Simulation summary

Q: What does r2SCAN give for Ag5SiS4 in Pmmn?
A: The luminous transmittance T_lum for a 10 nm thin film is 71 %, the width of the energy range where the principal components of Re ε differ in sign is 0.55 eV and the average interband dielectric loss factor ε″ over the 800–2500 nm band is 0.82.

Task: estimate the r2SCAN result for tetragonal Ag3F2 in I4/mmm.
Answer: luminous transmittance T_lum for a 10 nm thin film 78 %, width of the energy range where the principal components of Re ε differ in sign 1.19 eV and average interband dielectric loss factor ε″ over the 800–2500 nm band 0.00